{"compound": "Si₃₂P₄O₇₄ supercell representing PSG with Si/P = 8", "system": "reaction P-O + HCl → P-Cl + H-O of one molecule with one P-O bond, final state of the reaction at a single representative bond with d(P–O) = 1.57 Å, ∠P–O–Si = 122°, attacked P bonded to 4 O, leaving O to 1 P + 1 Si", "method": "r²SCAN+rVV10", "remark": "the glass is a bond-switching model; other bonds change too", "q_Bader(attacked P) [e]": 3.60, "Bader charge on the leaving O atom [e]": -1.42, "q_Bader(Cl of the molecule) [e]": -0.60, "AIM charge on the hydrogen atom being transferred [e]": 0.63}
{"compound": "gas-phase reaction SiI3OCH(CH3)2 → CH3CHCH2 + SiI3OH", "method": "transition-state theory on PBE0-D3(BJ) with Lindemann falloff", "remark": "the same calculation in ωB97M-V missed its lab check on main-group rates", "log10 of the rate constant in s⁻¹ at 300 °C in 100 Pa of N₂": -5.4}
{"compound": "Ce-doped m-ZrO₂ (P21/c), 6.25 cat% Ce", "system": "polar-phase (001) in-plane lattice, ε∥ = 0%, this phase in its lowest-energy epitaxial orientation, single quasirandom Zr₃₀Ce₂O₆₄ supercell", "method": "DFT-PBEsol", "remark": "not checked against measurements", "shortest cell edge in the pseudocubic setting [angstrom]": 5.077, "intermediate pseudocubic lattice parameter [angstrom]": 5.274, "length of the longest pseudocubic cell edge [angstrom]": 5.308}
{"compound": "dissociation of adsorbed CH₃CCH into adsorbed CH₂CCH and adsorbed H on the Ru/Si-terminated (110) surface of CsCl-type RuSi", "method": "r²SCAN+rVV10//rev-vdW-DF2", "remark": "the same calculation in rev-vdW-DF2 missed its lab check", "forward activation barrier from the adsorbed reactant [eV]": 0.67, "ETS relative to the gas-phase reactant [eV]": -1.23}